{"compound": "TaNbW2S8", "space_group": "P-6m2", "method": "TM", "density of states within about 0.4 eV of the Fermi energy [states/eV per atom]": 0.353}
{"compound": "monoclinic CaPtGe", "space_group": "P21/c", "system": "Al atom occupying a Ge lattice site, 25% Al", "method": "WC", "density of states within about 0.4 eV of the Fermi energy [states/eV per atom]": 0.338}
{"compound": "cubic GdCu4In", "space_group": "F-43m", "method": "PBEsol", "reflectivity at 589 nm [%]": 69.61, "real part of the complex refractive index at 589 nm": 3.536, "k at 589 nm": 5.095, "real part of the complex refractive index at 193 nm": 0.850, "k at 193 nm": 2.019}
{"compound": "orthorhombic Pb6Te3SeS2", "space_group": "Pmmm", "method": "HISS", "calculated E_g [eV]": 0.7}
{"compound": "hexagonal ZrFe3B2", "space_group": "P6/mmm", "system": "S atom occupying a B lattice site, 1 in 12", "method": "HSEsol", "density of states within about 0.4 eV of the Fermi energy [states/eV per atom]": 0.442, "spin polarization near E_F [%]": 13.06, "total spin moment per cell [μ_B]": 40.06, "maximum site-projected spin moment [μ_B]": 2.623}
{"compound": "tetragonal Ti2Ni2InSb", "space_group": "I-42d", "method": "r2SCAN", "remark": "doubtful", "electron effective mass [mₑ]": 0.76}
{"compound": "tetragonal RbMgBi", "space_group": "P4/nmm", "system": "neutral missing Mg atom, 24-atom cell", "method": "DD-PBE0", "calculated largest E_g near the Fermi energy [eV]": 0.387, "calculated gap between the highest occupied and lowest unoccupied levels [eV]": 0.000}
{"compound": "orthorhombic Al4GaNP4", "space_group": "Imm2", "method": "r2SCAN", "volume per atom [Å3/atom]": 18}